SnO2:F (P42/mnm, 1.56% of O sites, [F] = 8.6×10²⁰ cm⁻³), periodic array of neutral dopants, at the undoped r2SCAN lattice, no spin-orbit coupling by HSE06 on r2SCAN geometries (remark: not checked against measurements) → scattering potential of the dopant for conduction electrons (product of cell volume and r.m.s. matrix element, wave vector change 0.66 Å⁻¹, 1.28 eV from the band edge) 55 eV Å³
In2O3 (Ia-3) with Zr on 3.12% of the In sites (9.5×10²⁰ cm⁻³), periodic array of neutral dopants, site beside 6 O, at the undoped r2SCAN lattice, site symmetry 2, no spin-orbit coupling by HSE06 on r2SCAN geometries (remark: not checked against measurements; another form is close in energy, and other methods may prefer it) → dopant-induced VB edge shift (host-core reference) -0.053 eV, spectral weight retained by the valence band edge 95 %, Zr character of the VBM 0.0 %, host-core-aligned shift of the conduction band minimum (CBM) with doping -0.040 eV, unfolded weight at the conduction band edge Ec 98 %, percentage contribution of zirconium to the conduction band minimum (CBM) 0.5 %
(101) surface of α-cristobalite SiO2 with 4.9 Q³ silanols/nm², band of the bend of CH bonded to two C and Hf (mixed with the C-C stretch of CH bonded to two C and Hf; the highest in wavenumber of 6 such; 2 modes per cell) at the reacting site after the step O-Hf(C5H5)(NMe2)2* → O-HfH(C5H5)(NMe2)* + MeN=CH2 (earlier: HfCp(NMe2)3 binds at O-H and loses NMe2 as HNMe2), 1.6 nm² cell by r2SCAN+rVV10 (remark: not checked against measurements; the product may have lower forms) → IR intensity per cell with the field normal to the surface 1.8 km/mol
amorphous Si46N32C26H28 (SiCN:H, [H] = 21 at.%), reaction Si-C + NH3 → Si-NH2 + H-C of one molecule with one Si-C bond, mean over 3 typical bonds by PBE0-D3(BJ) on r2SCAN+rVV10 geometries (remark: barely checked against measurements; the glass is a bond-switching model; this glass's gap and easiest reactions may be those of defects; probably about 0.2 eV too low, to judge by coupled cluster on molecules; many such bonds gave no path; at some sites a higher saddle may lie on the way; at some sites it includes the molecule's move from another atom, where it may react more easily) → transition-state energy above the molecule's lowest state beside the bond 1.68 eV
YOsB2 (Pnma), r2SCAN structure, axes b < a < c by r2SCAN + spin-orbit coupling → ballistic conductance per unit area across the (001) plane 0.137 ×10¹⁵ S/m², ballistic conductance per unit area across the (100) plane 0.152 ×10¹⁵ S/m², ballistic conductance per unit area across the (010) plane 0.152 ×10¹⁵ S/m², ballistic conductance per unit area across the (110) plane 0.156 ×10¹⁵ S/m², ballistic conductance per unit area across the (101) plane 0.145 ×10¹⁵ S/m², ballistic conductance per unit area across the (011) plane 0.148 ×10¹⁵ S/m²
the reaction CHCHC* → CHC* + CH* on Hf/N-terminated HfN(100) by harmonic transition-state theory on r2SCAN+rVV10//rev-vdW-DF2 (remark: the same calculation in rev-vdW-DF2 missed its lab check on barriers; the program warned about an electronic state) → log10 of the forward rate constant in s⁻¹ at 200 °C -6.7, log10 of the forward rate constant in s⁻¹ at 300 °C -3.2, log10 of the forward rate constant in s⁻¹ at 400 °C -0.7, log10 of the reverse reaction rate per site in s⁻¹ at unit coverages and 300 °C 2.9
an O vacancy in amorphous In-Ga oxide (In:Ga = 1:1), 180-atom sample no. 5, Fermi level at the conduction band minimum, against ½O2 by DD-PBE0 (remark: a learned potential made the glass; not checked against measurements) → ΔEf of the most stable configuration among the sites, q = +2 2.98 eV, ΔEf of the most stable configuration among the sites, q = 0 2.61 eV
P substituting for Co at the coincidence interface of Si-terminated CoSi2(111) with Ti(0001), one solute atom per 0.86 nm², matched at 7:12 surface cells, rotated by 10.9°, Ti strained by -2.2% and -2.2% by RPBE (remark: not checked against measurements; an idealized interface, with no sites tried inside the Ti; the partner has distorted; the interface was relaxed in a higher electronic state) → minimum segregation energy over all sites, relative to a substitutional site in bulk CoSi2 (negative if bound) -0.18 eV
a free-standing (-101) film of 8 cation layers cut from monoclinic (P21/c) HfO2, with 1 × (O replaced by 2 Cl) on each face per 35 Å² cell by LDA on r2SCAN+rVV10 geometries (remark: not checked against measurements) → γ_surf (mean of both faces, relative to the crystal and free HCl and H2O at 0 K) 0.67 J m-2, relative energy (references: monoclinic P21/c bulk, free HCl and free H2O, 0 K) 180.9 meV per cation, substitution energy per O replaced with 2 Cl, relative to the clean slab, with HCl as reactant and H2O as by-product (negative if exothermic) -2.262 eV, unsigned vacuum potential jump ΔV_vac between opposite faces 0.00 eV
wurtzite GaN, Ti(Ga) center by DFT (r2SCAN) → Bader charge of the Ti atom in charge state +1 2.06 e
NbBr5 (niobium bromide) (Pnma, no. 62) by rev-vdW-DF2 (remark: not checked against measurements) → ΔEf (from solid Nb and Br₂ gas) -1.14 eV atom⁻¹
dissociative ionization of gaseous VI4 into VI3 + I⁺ + 2 e⁻ by electron impact by B2GP-PLYP-D3(BJ)//ωB97X-D3(BJ) (remark: not checked against measurements; includes a large, rough spin-orbit shift; an electronic state is unsure) → reaction threshold energy from thermochemistry at 0 K 12.88 eV
amorphous InGaZnO4 of low density (5.53 g/cm³), In atom (bonded to 5 O; 3.75 Å from the defect) at an O vacancy (charge 0; the missing O was bonded to 1 In and 2 Ga; nearest metals Ga at 1.5 Å, In at 1.7 Å, Ga at 2.5 Å, Zn at 3.3 Å and In at 3.4 Å) by HSE06 on r2SCAN geometries (remark: such values missed their lab check, which had only other elements; a learned potential made the glass) → ¹¹⁵In NQCC (C_Q) -210 MHz
HfCl4/a-Al2O3 with 7.2 surface OH groups per nm², coverage 0.90 per nm², intact by rev-vdW-DF2//r2SCAN+rVV10 (remark: not checked against measurements; one small patch, and a learned potential made the glass; the surface is metastable, as it has a lower form; a bond of the surface opens) → ΔE_ads (negative means binding) -2.15 eV
Si dangling bond with mixed back-bonding (two C, one N) near nitrided-SiO2-covered 4H-SiC(11-20), 0.6 Å into the 4H-SiC from interface 2, total charge 0, reaction: Si• + HF → Si-F + H by DFT (r2SCAN) (remark: one path at one site in one model; not checked against measurements) → EIS relative to neutral DB + HF(g) 0.24 eV, transition-state energy relative to the isolated neutral dangling bond and gas-phase HF 0.97 eV, energy of the reaction-path end point relative to the neutral dangling bond and HF at infinite separation -0.67 eV, asymptotic reaction energy (separated reactants to separated products) -0.65 eV
β-Si3N4(0001) with 6.0 NH2 and 6.0 NH per nm², etch step (*N)2SiF2 + H2O(g) → (*N)SiF2(OH) + *NH (H2O breaking the Si-N back bond; once the site has reacted with 1 HF; the site also has a dative bond to *NH2), 1.50 nm² cell by ωB97M-V//r2SCAN+rVV10 (remark: not checked against measurements; other bonds change too) → energy of reaction at the most stable site found, referenced to the separated reactants -1.25 eV